crystal & space group & case & theory & result \\
\hline
ordered AlSe0.5S0.5 & - & nanosheet & DFT-PBE & average nearest-neighbor distance ⟨d_NN⟩ 2.402 angstrom; vertical height h between the lowest and highest atoms 4.827 angstrom; a 3.681 angstrom; ⟨d⟩ from the Al site to its 4 NNs 2.450 angstrom \\
cubic CrRu2Al intermetallic & Fm-3m & in the unit cell of CrFe2Al & DFT-PBEsol & average nearest-neighbor distance ⟨d_NN⟩ 2.423 angstrom; ⟨d⟩ from the Ru site to its 8 NNs 2.423 angstrom \\
trigonal BiTe (bismuth telluride) & P-3m1 & (0001) plane strained biaxially by -3%, remaining dimensions unchanged & PBE+D3(BJ) & average nearest-neighbor distance ⟨d_NN⟩ 3.058 angstrom; shortest Te–neighbor distance in the first coordination shell 3.033 angstrom; longest Te–neighbour distance in the first coordination sphere 3.383 angstrom \\
monoclinic SrC2N2S2 & C2/c & (001) plane strained biaxially by -3%, remaining dimensions unchanged & DFT-r2SCAN & average nearest-neighbor distance ⟨d_NN⟩ 1.515 angstrom; shortest S–neighbor distance in the first coordination shell 1.613 angstrom; longest S–neighbour distance in the first coordination sphere 1.613 angstrom \\